Calculated properties

CdSSe2Zn2 in I-4m2, No. 119, neutral hydrogen interstitial (H(i)), calculated in a cell of 30 atoms / PBEsol / net spin moment of the cell: 0.926 μB / largest spin moment on one atom: 0.104 μB
Cs2HgSnTe4 in I-42m, No. 121, substitutional gold on the mercury site (Au(Hg)), 1-in-4 replacement / r2SCAN / net spin moment of the cell: 1 μB / largest spin moment on one atom: 0.174 μB
PdS4Zr2 in I41/amd, No. 141, substitutional boron on the sulfur site (B(S)), 1-in-16 replacement / PBEsol (remark: doubtful: the moment doesn't fit the electron count, so bands are partly filled on this k-mesh) / net spin moment of the cell: 0.843 μB / largest spin moment on one atom: 0.080 μB
cubic double perovskite strontium aluminum niobate, substitutional selenium on the aluminum site (Se(Al)), 1-in-4 replacement / PBEsol (remark: doubtful) / net spin moment of the cell: 0.332 μB / largest spin moment on one atom: 0.065 μB